Simulation summary

At the SevenNet-l3i5 (machine-learned potential) level, AgIn5 [P4/mmm] (remark: without LO-TO splitting) shows a highest phonon wavenumber at q = 0 (without LO–TO splitting) of 95 cm^-1.
At the PET-OMat-S (machine-learned potential) level, the (101) surface of Ta4RhCo [P4/mcc] (5.8 Å film) shows a surface energy per unit area of 2.48 J m⁻².
According to r2SCAN, MnSn [P6/mmm] has a DOS near E_F (about ±0.2 eV) of 0.497 states/eV per atom, a spin polarization near the Fermi level of -12.15 % and a largest local magnetic moment (spin contribution) of 2.828 μ_B.
At the PBEsol level, a V(Na)^0 center (site 1 of 4) in Na4TiO4 [P-1] (36-atom cell, from the pure elements) shows a ΔE_f of 3.89 eV.
At the MACE-MPA-0 (machine-learned potential) level, Ta4Rh5In [P4/mmm] shows a C44 of 75.46 GPa, a Voigt-Reuss-Hill Poisson ratio ν_VRH of 0.346, an aggregate compressional wave velocity V_P of 4.570 km s⁻¹, an aggregate shear-wave velocity V_S of 2.219 km s⁻¹ and a Debye temperature derived from elastic moduli of 293.3 K.
At the Stillinger-Weber (force field) level, CdHg2SeTe2 [Cmc2_1] shows an arithmetic mean of the Voigt and Reuss shear moduli of 18.11 GPa, a Young's modulus (Voigt–Reuss–Hill average) of 47.96 GPa, a Voigt-Reuss-Hill Poisson ratio ν_VRH of 0.324, an aggregate compressional wave velocity V_P of 3.068 km s⁻¹, an aggregate shear-wave velocity V_S of 1.564 km s⁻¹ and a Debye temperature derived from elastic moduli of 164.8 K.
At the HISS level, SrAg2Al2 [I4/mmm] shows a DOS near E_F (about ±0.2 eV) of 0.386 states/eV per atom.
At the PBEsol level, Ti3Rh2Au [P4/mmm] shows a DOS near E_F (about ±0.4 eV) of 1.125 states/eV per atom, a spin polarization near the Fermi level of 2.55 % and a largest local magnetic moment (spin contribution) of 0.355 μ_B.